Simulation summary

Q: What does ωB97X-D3(BJ) give for the gas-phase ligand exchange Pt(acac)2 + AlCl3 → Pt(acac)Cl + Al(acac)Cl2 (acac: acetylacetonate)?
A: The Pt-Cl distance (new bond in the first product) is 2.22 Å, the Pt-Cl Mayer bond order (new bond in the first product) is 0.96, the Hirshfeld charge on the Pt in the first product is 0.23 e, the Al-O distance (new bond in the second product) is 1.80 Å, the Al-O Mayer bond order (new bond in the second product) is 1.56 and the Hirshfeld charge on the Al in the second product is 0.47 e.

Q: What does ωB97X-D3(BJ) give for the gas-phase protolysis Pt(MeCp)(CH3)3 + HCl → Pt(CH3)3Cl + MeCpH (MeCpH: 1-methylcyclopentadiene)?
A: The Pt-Cl distance (new bond in the first product) is 2.33 Å, the Pt-Cl Mayer bond order (new bond in the first product) is 0.75, the Hirshfeld charge on the Pt in the first product is 0.52 e, the H-C distance (new bond in the second product) is 1.11 Å and the H-C Mayer bond order (new bond in the second product) is 0.92.

Task: estimate the ωB97X-D3(BJ) result for the gas-phase ligand exchange Pt(CH3)3Cp + SiH2Cl2 → Pt(CH3)2CpCl + SiH2ClCH3.
Answer: Pt-Cl distance (new bond in the first product) 2.31 Å, Pt-Cl Mayer bond order (new bond in the first product) 0.82, Hirshfeld charge on the Pt in the first product 0.49 e, Si-C distance (new bond in the second product) 1.86 Å, Si-C Mayer bond order (new bond in the second product) 1.13 and Hirshfeld charge on the Si in the second product 0.35 e

Task: estimate the ωB97X-D3(BJ) result for the homogeneous gas-phase protolytic reaction between PtCl₂(CO)₂ and HCOOH producing Pt(HCOO)Cl(CO)₂ and HCl.
Answer: Pt-Cl distance (reacting bond in the first reactant) 2.28 Å, Pt-Cl Mayer bond order (reacting bond in the first reactant) 0.81, Hirshfeld charge on the Pt in the first reactant 0.33 e, H-O distance (reacting bond in the second reactant) 0.97 Å and H-O Mayer bond order (reacting bond in the second reactant) 0.95

Q: What does ωB97X-D3(BJ) give for an intermediate of the gas-phase protolysis PtCl2(CO)2 + CH3CH(CH3)OH → Pt(CH3CH(CH3)O)Cl(CO)2 + HCl (spin multiplicity 1, reacting bonds limited to the existing H-O and the new Pt-O)?
A: The Pt-Cl distance (bond that the reaction breaks) is 3.27 Å, the Pt-Cl Mayer bond order (bond that the reaction breaks) is 0.07, the H-O distance (bond that the reaction breaks) is 1.00 Å, the H-O Mayer bond order (bond that the reaction breaks) is 0.84, the Pt-O distance (bond that the reaction forms) is 2.10 Å and the Pt-O Mayer bond order (bond that the reaction forms) is 0.42.

Q: What does ωB97X-D3(BJ) give for gaseous PtCl⁻ (singlet, anion of: platinum monochloride)?
A: The Pt-Cl distance is 2.215 Å.

Q: What does ωB97X-D3(BJ) give for gaseous PtCl(CO)2⁺ (singlet, cation of: dicarbonylchloroplatinum)?
A: The Pt-Cl distance is 2.186 Å, the shortest Pt-C distance (center to ligand) is 1.851 Å, the longest Pt-C distance (center to ligand) is 1.968 Å, the C-Pt-C angle is 92 degrees, the smallest C-Pt-Cl angle is 98 degrees and the largest C-Pt-Cl angle is 170 degrees.

Task: estimate the ωB97X-D3(BJ) result for gaseous PtCl(CO)2⁻ (singlet, anion of: dicarbonylchloroplatinum).
Answer: Pt-Cl distance 2.459 Å, Pt-C distance (center to ligand) 1.873 Å, C-Pt-C angle 127 degrees, smallest C-Pt-Cl angle 116 degrees and largest C-Pt-Cl angle 117 degrees

Q: What does ωB97X-D3(BJ) give for the gas-phase ligand exchange Pt(CH3)2(cod) + SiH2Cl2 → Pt(CH3)(cod)Cl + SiH2ClCH3 (cod: 1,5-cyclooctadiene)?
A: The Pt-Cl distance (new bond in the first product) is 2.31 Å, the Pt-Cl Mayer bond order (new bond in the first product) is 0.78, the Hirshfeld charge on the Pt in the first product is 0.39 e, the Si-C distance (new bond in the second product) is 1.86 Å, the Si-C Mayer bond order (new bond in the second product) is 1.13 and the Hirshfeld charge on the Si in the second product is 0.35 e.

Task: estimate the ωB97X-D3(BJ) result for the gas-phase silylation reaction PtCl₂(CO)₂ + Si₂H₆ → Pt(SiH₃)Cl(CO)₂ + SiH₃Cl.
Answer: Pt-Cl distance (reacting bond in the first reactant) 2.28 Å, Pt-Cl Mayer bond order (reacting bond in the first reactant) 0.81, Hirshfeld charge on the Pt in the first reactant 0.33 e, Si-Si distance (reacting bond in the second reactant) 2.33 Å, Si-Si Mayer bond order (reacting bond in the second reactant) 0.95 and Hirshfeld charge on the Si at the reaction site in the second reactant 0.2 e

Q: What does ωB97X-D3(BJ) give for the gas-phase ligand exchange Pt(MeCp)(CH3)3 + Al(CH3)2Cl → Pt(MeCp)(CH3)2Cl + Al(CH3)3?
A: The Pt-Cl distance (new bond in the first product) is 2.32 Å, the Pt-Cl Mayer bond order (new bond in the first product) is 0.79, the Hirshfeld charge on the Pt in the first product is 0.49 e, the Al-C distance (new bond in the second product) is 1.96 Å, the Al-C Mayer bond order (new bond in the second product) is 1.05 and the Hirshfeld charge on the Al in the second product is 0.59 e.